Calculations on the reaction SiCl3CH3* → CH3* + SiCl3* on Ni-terminated δ-Ni2Si(100) (axes b < a < c) with optB88-vdW//rev-vdW-DF2 (remark: not checked against measurements) yield a reaction energy with each species adsorbed separately of -0.18 eV.

Calculations on the reaction WCp2* → W(Cp)* + (Cp)* on W(110) with rev-vdW-DF2 (remark: this method puts whole depositions too far uphill) yield a reaction energy with each species adsorbed separately of 0.12 eV.

With r2SCAN+rVV10, we obtain for the reaction [CH3S]* + MoCl5 → Cl* + [CH3S]MoCl4 at a full inhibitor layer of methanethiol (bound by MeSH → CH3S* + ½ H2; 6.2 per nm²) on bare TiN(100) slab (1.78 nm² surface unit cell) (remark: not checked against measurements; other bonds change too) an E(separated products) − E(separated reactants) of -0.39 eV.

Calculations on the reaction O-[C6H15Si]* + HfCp(NMe2)3 → O-Hf(C5H5)(NMe2)2* + [C6H15Si]NMe2 (HfCp(NMe2)3 = (cyclopentadienyl)tris(dimethylamido)hafnium) at a full inhibitor layer of butyl(dimethylamino)dimethylsilane (bound by SiMe2(nBu)(NMe2) + H* → SiC6H15* + C2H7N; 2.1 per nm²), less one molecule per cell, on a-SiO2 (4.1 OH/nm²) (1.45 nm² surface unit cell) with r2SCAN+rVV10 (remark: not checked against measurements; one patch of a glass that a learned potential made; the slab has a lower form) yield an adsorbed-product state energy with respect to the isolated reactants of -0.07 eV.

Calculations on the surface reaction CH2NH* → CHNH* + H* on the Si-terminated IrSi(011) surface (axes b < a < c) with optB88-vdW//rev-vdW-DF2 (remark: not checked against measurements) yield a reaction energy with each species adsorbed separately of -0.12 eV.

With RPBE//rev-vdW-DF2, we obtain for breakdown of Al(C2H5)2 already adsorbed on Al/Rh-terminated RhAl(110) into Al(C2H5)* and C2H5* (remark: this method puts whole depositions too far uphill) a reaction energy with each species adsorbed separately of -0.33 eV.

Calculations on the reaction Mo(CO)6 → Mo(CO)5* + CO* at a full inhibitor layer of methanethiol (bound by MeSH → CH3S* + ½ H2; 7.8 per nm²) on bare Mo(110) (1.54 nm² cell) with rev-vdW-DF2//r2SCAN+rVV10 (remark: not checked against measurements) yield an adsorbed-product state energy with respect to the isolated reactants of 0.62 eV.

With rev-vdW-DF2//r2SCAN+rVV10, we obtain for the reaction O-H* + HfCp(NMe2)3 → O-Hf(C5H5)(NMe2)2* + HNMe2 (HfCp(NMe2)3 = (cyclopentadienyl)tris(dimethylamido)hafnium) at a full inhibitor layer of hexanethiol (bound by HexSH + OH* → C6H13S* + H2O; 4.2 per nm²), less one molecule per cell, on a-HfO2 (6.7 OH/nm²) (1.19 nm² surface unit cell) (remark: not checked against measurements; a surface atom is drawn up, over an unknown barrier; one patch of a glass that a learned potential made) an adsorbed-product state energy with respect to the isolated reactants of 0.50 eV and an E(separated products) − E(separated reactants) of 0.47 eV.

Calculations on Ta(HI)(NH)I2(ads) → Ta(NH)I2(ads) + HI(ads) on ε-TaN(10-11) (N termination) with rev-vdW-DF2 (remark: this method puts whole depositions too far uphill) yield a reaction energy with each species adsorbed separately of -0.91 eV.

With optB88-vdW//rev-vdW-DF2, we obtain for CH3CH2CH2CH3* → CH3CH2CH2CH2* + H* on Ru(10-15) (remark: not checked against measurements) a reaction energy with each species adsorbed separately of -0.24 eV.

Calculations on dissociation of adsorbed SiH2F2 into SiH2F* and F* on Si-terminated t-WSi2(112) (tetragonal) with r2SCAN+rVV10//rev-vdW-DF2 (remark: not checked against measurements) yield a reaction energy with each species adsorbed separately of -1.12 eV.

Calculations on the reaction H2O* + Cl* → HCl* + OH* on Si-terminated NiSi2(111) with rev-vdW-DF2 (remark: not checked against measurements) yield a reaction energy with each species adsorbed separately of 0.23 eV.

Calculations on the reaction O-H* + Hf(MeCp)2Me2 → O-Hf(MeCp)Me2* + MeCpH (Hf(MeCp)2Me2 = dimethylbis(methylcyclopentadienyl)hafnium) on a-TiO2 (4.1 OH/nm²) (1.46 nm² surface unit cell) with ωB97M-V//r2SCAN+rVV10 (remark: not checked against measurements; one patch of a glass that a learned potential made) yield an E(separated products) − E(separated reactants) of -0.61 eV.

Calculations on the reaction SiH2SiH2* → 2 SiH2* on Si-terminated TiSi(210) (axes b < c < a) with r2SCAN+rVV10//rev-vdW-DF2 (remark: not checked against measurements) yield a reaction energy with each species adsorbed separately of 0.46 eV.

With rev-vdW-DF2//r2SCAN+rVV10, we obtain for the reaction SiMe2(C2H4CF3)(NMe2) → C7H15F3NSi* + H* (by C-H scission; SiMe2(C2H4CF3)(NMe2) = (dimethylamino)dimethyl(3,3,3-trifluoropropyl)silane) on bare Cu(111) (0.88 nm² cell) (remark: not checked against measurements) an adsorbed-product state energy with respect to the isolated reactants of -0.08 eV.

With r2SCAN+rVV10//rev-vdW-DF2, we obtain for CH3C(CH2)N* → CH3C(CH)N* + H* on the Al-terminated Al3Ta(110) surface (remark: not checked against measurements) a reaction energy with each species adsorbed separately of 0.41 eV.

With rev-vdW-DF2//r2SCAN+rVV10, we obtain for the reaction [CHO2]* + Mo(CO)6 → [CHO2]Mo(CO)5* + CO at a full inhibitor layer of HCOOH (bound by HCOOH + NH2* → CHO2* + NH3; 4.3 per nm²) on a-Si3N4 with 4.3 NH2/nm² and 4.3 NH/nm² (1.16 nm² surface unit cell) (remark: not checked against measurements; its edge-sharing tetrahedra may be unusually reactive; one patch of a glass that a learned potential made; the separated products may be too high; the slab has a lower form) an E(separated products) − E(separated reactants) of 0.60 eV.

With optB88-vdW//rev-vdW-DF2, we obtain for the reaction Si2H6* → SiH3SiH2* + H* on Si-terminated ZrSi2(021) (axes c < a < b) (remark: not checked against measurements; a pose with a barely broken bond is lower) a reaction energy with each species adsorbed separately of -1.30 eV.

With rev-vdW-DF2, we obtain for IrCl2* → IrCl* + Cl* on Ir(111) (remark: this method puts whole depositions too far uphill; a bond is so stretched that an adsorbate may be little more than its pieces) a reaction energy with each species adsorbed separately of -0.23 eV.

Calculations on AlH(CH3)* → Al(CH3)* + H* on Al/Ir-terminated IrAl(110) with rev-vdW-DF2 (remark: this method puts whole depositions too far uphill; a bond is so stretched that an adsorbate may be little more than its pieces) yield a reaction energy with each species adsorbed separately of -0.08 eV.

With r2SCAN+rVV10//rev-vdW-DF2, we obtain for the reaction SiO* → O* + Si* on Si-terminated MnP-type RhSi(011) (axes b < a < c) (remark: not checked against measurements) a reaction energy with each species adsorbed separately of 1.33 eV.

With optB88-vdW//rev-vdW-DF2, we obtain for dissociation of adsorbed SiCl3N(CH3)2 into SiCl2N(CH3)2* and Cl* on Si-terminated t-MoSi2(112) (tetragonal) (remark: not checked against measurements) a reaction energy with each species adsorbed separately of -1.33 eV.

Calculations on the reaction PHC(CH3)3* → PC(CH3)3* + H* (decomposition of an adsorbed fragment; the group's H moves to a surface Si atom that is three or more bonds from its site, and its P atom bonds to a surface Si atom that is two bonds from its site) at the two atoms of one dimer (Si-PHC(CH3)3 and Si-H) on Si(001) 2×1 surface without co-adsorbates (surface cell area 2.36 nm²) with RPBE//r2SCAN+rVV10 (remark: not checked against measurements) yield a reaction energy of -0.29 eV and a ΔEr to the product at the lowest-energy site found of -0.74 eV.

Calculations on the breakup of surface-bound SiCl2OC(CH3)(CHC(CH3)(O)) into surface-bound acac and SiCl2 fragments on the PtSi(011) slab terminated by silicon (bulk cell edges b < a < c) (acac: acetylacetonate) with RPBE//rev-vdW-DF2 (remark: not checked against measurements) yield a reaction energy with each species adsorbed separately of 0.66 eV.